A two-dimensional crystal of GeSb₂STe₃ (-0.8% uniaxial strain along the shortest lattice vector) was studied in DFT (PBEsol), where its mean nearest-neighbor separation equals 2.869 Å, its vertical height h between the lowest and highest atoms equals 10.47 Å, its minimum first-shell coordination distance d_min of Ge equals 2.769 Å, its longest Ge bond length in the first coordination shell equals 2.778 Å and its lateral strain ε_lat (in-plane) equals 0.186 %.
Within DFT (PBEsol), In2Ga3AlAs6 (Cm) (+1.5% biaxial strain in the (001) plane, other dimensions held) is found to have a mean nearest-neighbor separation of 2.503 Å, a minimum first-shell coordination distance d_min of In of 2.599 Å and a longest In bond length in the first coordination shell of 2.649 Å.
GeSi₉ (Imm2) (+2.25% shear, axes [100] and [001]) was studied in DFT (PBEsol), where its mean nearest-neighbor separation equals 2.350 Å, its minimum first-shell coordination distance d_min of Ge equals 2.376 Å and its longest Ge bond length in the first coordination shell equals 2.399 Å.
Zn₂SiO₄ phase II (uniaxial strain ∥ [001]: +3.6%, transverse dimensions constant) was studied in DFT (PBEsol), where its mean nearest-neighbor separation equals 1.751 Å, its minimum first-shell coordination distance d_min of O equals 1.659 Å and its longest O bond length in the first coordination shell equals 1.659 Å.